Computed values

Crystal, Case, Theory, Remark, Result
clean Mo(110) surface after uptake of 7.2 Cl atoms/nm², "removal of one surface atom as MoCl4(g), 0.84 nm² supercell", rev-vdW-DF2//r2SCAN+rVV10, not checked against measurements; an upper bound, "removal energy at the easiest site found, with any ligands taken from the surface 8.89 eV"
the gas-phase dissociation TiOI2⁺ (rearranged) → TiI2 + O⁺, -, ωB97M-V//ωB97X-D3(BJ), "not checked against measurements; unsure, as CCSD(T) disagrees", dissociation energy D_0 10.57 eV
the reaction Al(CH3CH(CH2)CH3)I* → AlI* + CH3CH(CH2)CH3* on Al-terminated Al3Ti(110), -, rev-vdW-DF2, -, transition-state Al–C bond length for the bond being broken 2.73 Å; TS imaginary mode frequency with a frozen slab (absolute value) 44 cm-1; transition-state net Bader charge of the adsorbate -0.94 e; ZPE difference between transition state and initial state -0.01 eV
the aqueous reaction HF + SiHF(GeH3)2 → SiHF2(GeH3) + GeH4, "undissociated molecules at 1 mol/L in pure water, no explicit solvent", LC-ωPBE-D3(BJ)/SMD//B3LYP-D4, checked against only a few measurements; the continuum hydrates HF too weakly, ΔrG(25 °C) -114.4 kJ/mol
Si-N cleavage reaction in the SiN_x wet etch by aqueous H3PO4 (model cluster Si(NHSiH3)2(OH)-NHSiH3), "3 added explicit waters, c(etchant) = 1 mol/L, along the associative path", ωB97M-V/SMD//B3LYP-D4, this method missed its lab check; the vibrations don't confirm a saddle, "ΔG‡(TS1) vs. separated reactants (Si–O formation, 25 °C) 43.0 kJ/mol"
disordered RuO2 adlayer on Ru(0001) with surface OH coverage of 3.8 per nm² (model of native RuOx on Ru), "reaction O-H* + Ru(tmm)(CO)3 → O-Ru(CO)3(tmm·H)* (Ru(tmm)(CO)3 = tricarbonyl(trimethylenemethane)ruthenium) at a full inhibitor layer of butanethiol (bound by BuSH + OH* → C4H9S* + H2O; 3.8 per nm²), less one molecule per cell,, cell footprint 1.57 nm², gas pressure set to 10 Pa", transition-state theory on rev-vdW-DF2//r2SCAN+rVV10, not checked against measurements; a higher saddle may lie on the way; an unconfirmed saddle; its electronic state is in doubt; one patch of a glass that a learned potential made; the reference layer relaxed to a lower form; with estimated vibrations, log10 of the rate constant from the adsorbed state in s⁻¹ at 250 °C -5.1
CH3CH(CH3)OH on the (0001) surface of cobalt, -, rev-vdW-DF2, -, "shortest O–Co bond length between adsorbate and surface 2.15 Å; r_max(C–C), adsorbate-internal bonds 1.52 Å; C–O bond length in the adsorbate 1.47 Å"
perovskite CaTiO3 with 2 N substituting for O and 1 O vacancy per 8 formula units, "lowest-energy config. found, stress = 0, SG P1, pseudocubic a ≤ b ≤ c", DFT (LDA), not checked against measurements; includes local shifts around the defects, average a-axis polar displacement of titanium atoms 0.023 Å; polar displacement parallel to b averaged over titanium sites 0.010 Å; site-averaged Ti polar displacement δc 0.019 Å
the gas-phase silylation RhCl(CO)2 + SiHCl3 → Rh(SiCl3)(CO)2 + HCl, -, PBE0-D3(BJ)//ωB97X-D3(BJ), not checked against measurements, H(products) − H(reactants) at 298 K 7.6 kJ/mol
"dissociative (e,2e) ionization of gas-phase InF3(C2H4) to C2H4⁺ and neutral InF3", -, ωB97M-V//ωB97X-D3(BJ), not checked against measurements, thermochemical threshold Eth(0 K) 11.01 eV
"Zr(NMe2)4 adsorbed on Si(100)-(2×1), with one OH and one H on each dimer, and every OH on the same side of the row", associative (non-dissociative) adsorption at 0.85 nm⁻², rev-vdW-DF2//r2SCAN+rVV10, "not checked against measurements; at best metastable, as a reacted form is lower in r2SCAN+rVV10", E_ads (negative for stable adsorption) -1.18 eV
amorphous InZnO_x (In/Zn = 1/3), "O atom (bonded to 2 In and 2 Zn; 2.45 Å from the defect) at an O vacancy holding one H (charge -1; as H on metal; the missing O was bonded to 1 In and 3 Zn; nearest metals In at 1.4 Å, Zn at 1.8 Å, Zn at 2.1 Å, Zn at 2.7 Å and Zn at 3.3 Å)", HSE06 on r2SCAN geometries, "such values missed their lab check; a learned potential made the glass; it may ionize in a larger cell; metals trap two of the electrons, and in HSE06 such forms are almost never as stable as charge +1; the sign means little, as η is near 1", ¹⁷O C_Q -1.67 MHz
non-crystalline In–Ga–Zn oxide with [In]:[Ga]:[Zn] = 1:2:1, "Zn atom (bonded to 4 O; 3.78 Å from the defect) at an O vacancy holding one H (charge -1; as H on metal; the missing O was bonded to 1 In, 2 Ga and 1 Zn; nearest metals Ga at 1.6 Å, In at 1.8 Å, Ga at 2.1 Å, Zn at 2.6 Å and Zn at 3.6 Å)", DFT-r2SCAN, "not checked against measurements; a learned potential made the glass; metals trap two of the electrons, and in HSE06 such forms are almost never as stable as charge +1; without the cell's charged background, about 0.2 eV higher per unit of positive charge; with the core hole its sign may differ", "initial-state Zn 1s core-level shift (CLS) from the mean Zn binding energy in the defect-free film 0.26 eV; initial-state contribution to the Zn 1s binding energy shift, referenced to the same atom with no defect present -0.06 eV"
reaction CuCl(OH2)(g) → Cu(OH2)(g) + Cl(g), -, ωB97M-V//ωB97X-D3(BJ), not checked against measurements, BDE at 0 K 4.74 eV
bare (111)-oriented copper surface, "ordered monolayer of the carboxylic acid C19H38O2 (R-COOH → RCOO* + ½ H2, R = octadecyl), molecules packed at 5.21 per nm², 2 to a cell", optB88-vdW on rev-vdW-DF2 geometries, not checked against measurements, "per-molecule reaction energy ΔEr (from the uncoated surface and gaseous reactant, ΔEr < 0 favorable) -2.83 eV"
F + Zr system (two neutral atoms in free space), "spin treatment: unrestricted, state: lowest found", scalar-relativistic MP2, unlike r2SCAN's, twice the total spin projection (2S_z) at 1.1 Å 1; twice the total spin projection (2S_z) at 1.2 Å 1; twice the total spin projection (2S_z) at 1.5 Å 1; twice the total spin projection (2S_z) at 1.6 Å 1
"Mo(NtBu)2(NMe2)2 adsorbed on Ru(0001), with a full layer of H in fcc hollows", associative (non-dissociative) adsorption at 0.63 nm⁻², r2SCAN+rVV10, "not checked against measurements; at best metastable, as a reacted form is lower in r2SCAN+rVV10", E_ads (negative for stable adsorption) -1.12 eV
O interstitial in amorphous In-Ga-Zn-O (In:Ga:Zn = 2:1:3), "charge -2, as an oxide ion, with O bonded to In at 2.08 Å, In at 2.09 Å, In at 2.19 Å", DFT-r2SCAN, a learned potential made the glass, highest harmonic vibrational frequency of the defect atoms (host fixed) 620 cm-1; Bader charge q_Bader of that O -1.29 e
α-cristobalite SiO2(101) with 4.9 single silanols per nm², "reaction O-SiMe2(NMe2)* + H2 → O-SiHMe2* + HNMe2 (co-reactant's ligand exchange; following O-H* + SiMe2(NMe2)2 → O-SiMe2(NMe2)* + HNMe2; the grafted Si is bonded to one O of the surface), 1.63 nm² cell", HSE06-D3(BJ)//r2SCAN+rVV10, r2SCAN+rVV10 missed its lab check on barriers, activation energy from the adsorbed state 2.05 eV; energy of the transition state above the separated reactants 1.96 eV; backward barrier from the adsorbed products 1.35 eV
Si₃≡C• defect near the nitrided SiO2/4H-SiC interface on the (0001) and (000-1) faces, "1.0 Å into the 4H-SiC from interface 2, the C face, (000-1), of 4H-SiC against nitrided SiO2", DFT-HSE06, one site in one model; one charge is only metastable; this method failed its lab check, "Et − Ev (+1/0), 4H-SiC -0.21 eV"
"V_O defect in amorphous In-Ga-Zn oxide, In/Ga/Zn = 1/3/6", "31 sampled electron trap sites, EF at the CBM", HSE06 (relaxed in HSE06), a learned potential made the glass; not checked against measurements, percentage of sites favoring the 0 charge state energetically 68 %; percentage of sites favoring the +2 charge state energetically 32 %
"bare cubic TaN(100), distorted", "surface N atom (bonded to H and 4 Ta; 0.3 Å above the adsorbate-free surface's top heavy atom) beside reacted HCOOH (split into CHO2 (on Ta) and H (on N)), coverage 0.65 per nm²", PBEsol ΔSCF on r2SCAN+rVV10 geometries, "its lab check passed, but had no case like this; the thin slab distorts; the surface is metastable, as it has a lower form; the slab is probably too thin, so it may be 0.4 eV off; other products may be lower", BE(N 1s) relative to the Fermi edge with single-line experimental calibration 398.70 eV; ΔEB(N 1s) relative to the substrate line 0.06 eV
"monoclinic ZrO2, space group P21/c, with Lu on 12.5% and Nb on 12.5% of cation sites", "fully relaxed Zr24Lu4Nb4O64 supercell, one special quasi-random structure", r2SCAN+rVV10, -, CN_eff(O) 3.4; average bond length lav of O 2.133 Å
wurtzite-type Al0.67Sc0.33N doped with beryllium on 4.17% of the cation sites and oxygen on 4.17% of the anion sites, "fully relaxed, single Al30Sc16Be2N46O2 SQS, single domain", DFT-PBEsol, not checked against measurements, "e33 piezoelectric coefficient 2.81 C/m2; e31 piezoelectric coefficient -0.67 C/m2; e15 piezoelectric coefficient -0.22 C/m2; e31,eff of a substrate-clamped thin film -2.63 C/m2"